Simulation summary

amorphous SiO2 surface with an OH density of 4.1 nm⁻², tetrakis(tert-butoxo)hafnium adsorbed on a full inhibitor layer of acetic acid (bound by AcOH + OH* → C2H3O2* + H2O; 3.4 per nm²), 1.45 nm² surface unit cell, gas-phase pressure of 10 Pa
functional: transition-state theory on rev-vdW-DF2//r2SCAN+rVV10
remark: not checked against measurements; one patch of a glass that a learned potential made; the slab has a lower form; with estimated vibrations
log10(equilibrium coverage) of the molecularly adsorbed species at 250 °C, as a fraction of sites and with reactions neglected: -9.7

the reaction Ti(N(CH3)2)2(NH2)(Cp)* + H* → Ti(N(CH3)2)(NH2)(Cp)* + HN(CH3)2* on N/Ti-terminated TiN(100)
functional: r2SCAN+rVV10//rev-vdW-DF2
remark: the same calculation in rev-vdW-DF2 missed its lab check
barrier height from the separately adsorbed reactants: 1.24 eV

free-standing 1T-ZrS2 monolayer with Cr at the Zr site
functional: dielectric-dependent range-separated hybrid r2SCAN
remark: the defect holds the carrier little better than the perfect sheet does; such values missed their lab check
double donor level (+1/+2) above Ev: 0.09 eV
double donor level (+1/+2) below Ec: 2.76 eV
CTL (+2/+1) w.r.t. vacuum: -7.41 eV

amorphous Al2O3 with 7.2 OH per nm², inhibitor layer of benzenethiol (bound by PhSH + OH* → C6H5S* + H2O), 1.11 nm² cell
functional: rev-vdW-DF2//r2SCAN+rVV10
remark: r2SCAN+rVV10 missed its lab check on layers' densities and losses; one patch of a glass that a learned potential made; the full layer is unfavourable at 200 °C and 100 Pa; the slab has a lower form
saturated surface coverage, with filling stopped when sites run out or the energy gain per further molecule is more than 0.6 eV below that of the first: 3.6 molecules per nm²

ZnO (wurtzite), Mg content 8.33% of cation sites, zero stress, single Zn44Mg4O48 SQS, homogeneous polarization switching via the nonpolar h-BN-like phase
functional: LDA
remark: not checked against measurements
ferroelectric switching energy barrier: 106.6 meV per formula unit
ΔE between final and initial polarization states, E_final − E_initial, with dopants kept on their original sites: 0.0 meV per formula unit

SiMe3(NMe2) adsorbed on fluorinated β-Ga2O3(010), with 2.9 terminal F and 8.7 bridging F per nm², not dissociated, surface concentration 0.73E14 cm-2
functional: rev-vdW-DF2//r2SCAN+rVV10
remark: not checked against measurements; the surface is metastable, as it has a lower form
adsorption energy, defined as E(adsorbate/surface) − E(surface) − E(free adsorbate): -1.57 eV

wurtzite GaN (P63mc), F–Li complex (F_N–Li_Ga), ground-state configuration in each charge state
functional: HSEsol
remark: not checked against measurements
lowest principal value of the force dipole tensor at defect charge q = 0 (positive when it dilates the crystal): 4.1 eV
intermediate principal elastic dipole component, charge 0 (sign convention: positive = expansive): 5.3 eV
maximum eigenvalue of the elastic dipole tensor Pij for q = 0 (positive = expansive): 5.4 eV

isolated neutral Tl–Bi atom pair, lowest of the calculated electronic states
functional: scalar-relativistic r2SCAN
energy difference ΔE between the second-lowest and lowest electronic configurations found at a separation of 2.2 Å: 0.04 eV
energy difference ΔE between the second-lowest and lowest electronic configurations found at a separation of 2.4 Å: 0.55 eV
energy difference ΔE between the second-lowest and lowest electronic configurations found at a separation of 2.6 Å: 0.20 eV

Ge–Ge oxidation in Ge(GeH3)2(OH)–GeH3 (Ge cluster model) by CH3CO3H(aq), 3 extra explicit waters, c(etchant) = 1 mol/L, oxidation in one step
functional: r2SCAN-D4/SMD//B3LYP-D4
remark: this method missed its lab check; B3LYP-D4 and ωB97M-V disagree, so the saddle may be misplaced; ωB97M-V's barriers for Ge and SiGe are far above those from measured etch rates
largest free energy barrier at 25 °C measured from the reactants or any preceding minimum: 73.9 kJ mol⁻¹
log₁₀(k_TST/s⁻¹) per bond (25 °C, [etchant] = 1 M): -0.1

periclase (MgO), Mg-site Sb (Sb_Mg), charge state +1, free-carrier scattering neglected, defect concentration 1 × 10²⁰ cm⁻³
functional: HSE06 (partly with r2SCAN force constants) + T-matrix and Boltzmann transport
remark: the same calculation in r2SCAN missed its lab check on dopants that give free carriers; the defect's scattering is probably a little low
mean phonon scattering rate at 2 THz due solely to defect-induced IFC changes: 0.21 ns⁻¹
mean phonon scattering rate at 3 THz due solely to defect-induced IFC changes: 1.6 ns⁻¹
mean phonon scattering rate at 4 THz due solely to defect-induced IFC changes: 7.3 ns⁻¹
mean phonon scattering rate at 6 THz due solely to defect-induced IFC changes: 130 ns⁻¹
mean phonon scattering rate at 8 THz due solely to defect-induced IFC changes: 150 ns⁻¹
mean phonon scattering rate at 12 THz due solely to defect-induced IFC changes: 190 ns⁻¹

8-formula-unit SrTiO3 perovskite supercell with 2 La substituted for Sr and 2 Al for Ti, single SQS, relaxed to zero stress
functional: LDA
remark: not checked against measurements
energy with respect to 0.75 SrTiO3 + 0.25 LaAlO3 in their perovskite phases: 25.3 meV per formula unit

an antiparallel bilayer of PtSe2 sliding from AbC AcB to AbC BaC stacking, under a vertical pressure of 8 GPa, sites lettered from the bottom, anions in capitals
functional: optB86b-vdW
remark: the same calculation in r2SCAN+rVV10 missed its lab check; sensitive to the choice of valence shells
domain wall (DW) width (shear type, Frenkel-Kontorova estimate): 1.50 nm

(Na, Al) co-doped layered hexagonal ZnO with 16.7% Na and 16.7% Al on the cation sites, layers held flat, zero pressure, one Zn32Na8Al8O48 SQS
functional: r2SCAN+rVV10
remark: not checked against measurements
ΔE relative to wurtzite: 64.0 meV per formula unit

CH3C(O)CHC(CH2)O* + O* → CH2C(O)CHC(CH2)O* + OH* on Mo(321)
functional: r2SCAN+rVV10//rev-vdW-DF2
remark: the same calculation in rev-vdW-DF2 missed its lab check
barrier height from the separately adsorbed reactants: 1.49 eV

a free-standing (111) film of 3 cation layers cut from polar orthorhombic (Pca21) Hf0.5Zr0.5O2, polar axis c, Hf and Zr in alternate planes, with 4 H2O taken up on each face and 1 × (H⁺ taken off on the positive face and H⁺ added on the negative face) per 45 Å² cell
functional: r2SCAN+rVV10
remark: not checked against measurements
average M–(μ_2-OH) bond length at the P+ surface: 2.20 Å
mean q_Bader of OH bound to 2 cations (P+ surface): -0.70 e
mean bond distance to the cation for 1-coordinate H2O on the positively polarised face: 2.30 Å
mean q_Bader of H2O bound to 1 cation (P+ surface): -0.01 e

substrate-free HfO2 film 6 cation layers thick, cut parallel to the (001) plane of the antipolar Pbca crystal, 10.0 × 5.2 × 5.0 Å cell setting, bare surfaces, lateral lattice parameters relaxed, areas from the unrelaxed slab
functional: one-shot HSE06 on r2SCAN+rVV10 orbitals and geometries
remark: not checked against measurements
surface energy σ (mean of both faces): 1.75 J/m2
E − E(bulk monoclinic P21/c): 530.3 meV per cation
polymorph energy of the bulk from which the slab was cut, measured from the monoclinic (P21/c) bulk: 56.9 meV per cation